Computed values

crystal & symmetry & method & result \\
\hline
HgSbAs & C2/m & HSE06 & calculated E$_{g}$ (with SOC) 0.00 eV \\
Co$_{2}$TiIn & P4/mmm & r2SCAN & E$_{form}$ -0.2 eV/atom \\
YRhSn & P-62m & r2SCAN & abs. cross section per particle volume (small sphere in water, 400–700 nm) 12 μm²/μm³; abs. cross section per particle volume (small sphere in water, 700–1350 nm) 5.9 μm²/μm³ \\
YbZnSn & P6$_{3}$mc & r2SCAN & average atomic basin volume of ytterbium from Bader analysis 17.4 Å³; average atomic basin volume of zinc from Bader analysis 19.5 Å³; average atomic basin volume of tin from Bader analysis 31.4 Å³ \\
Ti$_{2}$CoRh & P4/mmm & r2SCAN & volume magnetization μ$_{0M}$ 0.33 T; Fermi-level spin polarization 44 % \\
Rb$_{2}$Bi(IO$_{3}$)$_{5}$ & Aem2 & r2SCAN & elastic shear modulus 15.2 GPa; Young's modulus of elasticity 38.8 GPa; Poisson coefficient 0.27; mass density 5.17 g/cm3; modulus of hydrostatic compression 27.6 GPa; elastic anisotropy (universal index) 1.5 \\
LaGeF$_{7}$ & P2$_{1}$/c & r2SCAN shifted to the HSE06 gap & n(0) 1.46; high-frequency relative permittivity 2.13; n(589 nm) 1.47; long-wavelength birefringence 0.015; birefringence (λ = 589 nm) 0.016; constringence 95 \\
V$_{2}$MoTe$_{5}$Se & Cm & r2SCAN+rVV10 & 11 component of the elastic stiffness tensor in Voigt notation 105 GPa; 12 component of the elastic stiffness tensor in Voigt notation 31.0 GPa; 13 component of the elastic stiffness tensor in Voigt notation 15.4 GPa; 22 component of the elastic stiffness tensor in Voigt notation 102 GPa; 23 component of the elastic stiffness tensor in Voigt notation 15.0 GPa; 33 component of the elastic stiffness tensor in Voigt notation 30.3 GPa \\